First-principles data

When intermetallic Nb$_3$Ir$_4$Ga [P4/mmm] is calculated with DFT-r2SCAN (remark: metallic, and in good metals electrons carry most of the heat), the ratio of bulk modulus to shear modulus is 2.35, the longitudinal speed of sound is 5.30 km/s, the shear wave velocity is 2.76 km/s, the Debye velocity is 3.09 km/s, the θ$_D$ is 370 K and the minimum lattice thermal conductivity is 0.98 W/mK.
We ran DFT-r2SCAN on intermetallic ZrCo$_4$Sn$_6$ [I$\bar{4}$2m] (remark: metallic, and in good metals electrons carry most of the heat) and found that its ratio of bulk modulus to shear modulus is 2.23, its longitudinal speed of sound is 4.71 km/s, its shear wave velocity is 2.49 km/s, its Debye velocity is 2.79 km/s, its θ$_D$ is 315 K and its minimum lattice thermal conductivity is 0.78 W/mK.